Simulation summary

Hf2Ag (I4/mmm), r2SCAN structure
functional: PBEsol + Boltzmann transport with a constant mean free path
remark: not checked against measurements
transverse orbital magnetoresistance Δρ/ρ (averaged over three axes, with field times mean free path at 100 T nm): 0.58 %
transverse orbital magnetoresistance Δρ/ρ (averaged over three axes, with field times mean free path at 1000 T nm): 26 %
longitudinal orbital magnetoresistance Δρ/ρ (averaged over three axes, with field times mean free path at 100 T nm): 0.56 %
longitudinal orbital magnetoresistance Δρ/ρ (averaged over three axes, with field times mean free path at 1000 T nm): 20 %

orthorhombic Y3Ge5, after r2SCAN structural relaxation, unit cell with a < c < b
functional: LAK + Boltzmann transport with a constant mean free path
remark: not checked against measurements
transverse orbital magnetoresistance Δρ/ρ (averaged over three axes, with field times mean free path at 100 T nm): 3.6 %
transverse orbital magnetoresistance Δρ/ρ (averaged over three axes, with field times mean free path at 1000 T nm): 71 %
longitudinal orbital magnetoresistance Δρ/ρ (averaged over three axes, with field times mean free path at 100 T nm): 1.2 %
longitudinal orbital magnetoresistance Δρ/ρ (averaged over three axes, with field times mean free path at 1000 T nm): 17 %

MoP4 (C2/c, No. 15), after r2SCAN structural relaxation, unit cell with a < c < b
functional: HSE06 + Boltzmann transport with a constant mean free path
remark: not checked against measurements; its Fermi surface is small, so slight doping could change this greatly; this method found a gap on its coarse mesh, which may be false
transverse orbital magnetoresistance Δρ/ρ (averaged over three axes, with field times mean free path at 100 T nm): 6.9 %
transverse orbital magnetoresistance Δρ/ρ (averaged over three axes, with field times mean free path at 1000 T nm): 350 %
longitudinal orbital magnetoresistance Δρ/ρ (averaged over three axes, with field times mean free path at 100 T nm): 0.65 %
longitudinal orbital magnetoresistance Δρ/ρ (averaged over three axes, with field times mean free path at 1000 T nm): 3.2 %

Na2Tl (C2221, No. 20), after r2SCAN structural relaxation, unit cell with a < c < b
functional: HSE06 + Boltzmann transport with a constant mean free path
remark: not checked against measurements; its Fermi surface is small, so slight doping could change this greatly
transverse orbital magnetoresistance Δρ/ρ (averaged over three axes, with field times mean free path at 100 T nm): 5.3 %
transverse orbital magnetoresistance Δρ/ρ (averaged over three axes, with field times mean free path at 1000 T nm): 180 %
longitudinal orbital magnetoresistance Δρ/ρ (averaged over three axes, with field times mean free path at 100 T nm): 1.8 %
longitudinal orbital magnetoresistance Δρ/ρ (averaged over three axes, with field times mean free path at 1000 T nm): 19 %

Lu5Au2Te2 (Cmce), r2SCAN structure, axes b < c < a
functional: r2SCAN + Boltzmann transport with a constant mean free path
remark: not checked against measurements; without dispersion, so weakly bound layers or chains may lie too far apart
transverse orbital magnetoresistance Δρ/ρ (averaged over three axes, with field times mean free path at 100 T nm): 3.9 %
transverse orbital magnetoresistance Δρ/ρ (averaged over three axes, with field times mean free path at 1000 T nm): 92 %
longitudinal orbital magnetoresistance Δρ/ρ (averaged over three axes, with field times mean free path at 100 T nm): 2.0 %
longitudinal orbital magnetoresistance Δρ/ρ (averaged over three axes, with field times mean free path at 1000 T nm): 31 %

CaPtGe (Pnma, No. 62), r²SCAN geometry, b < a < c setting
functional: LAK + Boltzmann transport with a constant mean free path
remark: not checked against measurements
transverse orbital magnetoresistance Δρ/ρ (averaged over three axes, with field times mean free path at 100 T nm): 2.1 %
transverse orbital magnetoresistance Δρ/ρ (averaged over three axes, with field times mean free path at 1000 T nm): 36 %
longitudinal orbital magnetoresistance Δρ/ρ (averaged over three axes, with field times mean free path at 100 T nm): 0.78 %
longitudinal orbital magnetoresistance Δρ/ρ (averaged over three axes, with field times mean free path at 1000 T nm): 17 %

MnP-type IrSi (Pnma, No. 62), r²SCAN geometry, b < a < c setting
functional: PBEsol + Boltzmann transport with a constant mean free path
remark: not checked against measurements; the lattice has imaginary phonons at 295 K in one or more functionals
transverse orbital magnetoresistance Δρ/ρ (averaged over three axes, with field times mean free path at 100 T nm): 1.2 %
transverse orbital magnetoresistance Δρ/ρ (averaged over three axes, with field times mean free path at 1000 T nm): 31 %
longitudinal orbital magnetoresistance Δρ/ρ (averaged over three axes, with field times mean free path at 100 T nm): 0.42 %
longitudinal orbital magnetoresistance Δρ/ρ (averaged over three axes, with field times mean free path at 1000 T nm): 10 %

mitrofanovite Pt3Te4, cell and coordinates from the r²SCAN meta-GGA
functional: PBEsol + Boltzmann transport with a constant mean free path
remark: not checked against measurements; without dispersion, so weakly bound layers or chains may lie too far apart
transverse orbital magnetoresistance Δρ/ρ (averaged over three axes, with field times mean free path at 100 T nm): 1.5 %
transverse orbital magnetoresistance Δρ/ρ (averaged over three axes, with field times mean free path at 1000 T nm): 45 %
longitudinal orbital magnetoresistance Δρ/ρ (averaged over three axes, with field times mean free path at 100 T nm): 1.4 %
longitudinal orbital magnetoresistance Δρ/ρ (averaged over three axes, with field times mean free path at 1000 T nm): 47 %